DFT results

## gallium selenide, sheet, bilayer, 180° twist, Se on top of Se
PBEsol+D3(BJ) results
binding energy of the two layers: 0.357 J/m²

## platinum [Fm-3m]
DFT-PBEsol results
density of states within about 0.4 eV of the Fermi level: 1.492 states/eV per atom
Drude plasma energy (mean over directions): 8.879 eV
resistivity times mean free path, ρλ (mean over directions): 3.452 10⁻¹⁶ Ω m²
experimental value: plasma energy = 5.15 eV (fcc, optical)

## GaAlAsP [Pm], 3 + 3 superlattice
hybrid DFT (HSE06) results
calculated band gap: 2.02 eV

## bismuth telluride, sheet, bilayer, 0° twist, Te over deeper-lying Te
hybrid DFT (HSE06) results
calculated band gap: 0.88 eV

## hexagonal lanthanum chloride
DFT-PBEsol results
energy of formation: -2.50 eV/atom
experimental value: formation enthalpy = -263.6 kcal/mol, or -2.858 eV/atom (298 K)

## Ta2SiS2, sheet
rev-vdW-DF2 results
work function: 5.29 eV

## CoHf2P [P2_1/m]
MACE-MPA-0 (machine-learned potential) results
energy of formation: -0.94 eV/atom

## Ni2PtPdCo2 [P3m1], superlattice period 1 + 1
WC results
net moment: 0.90 μB/atom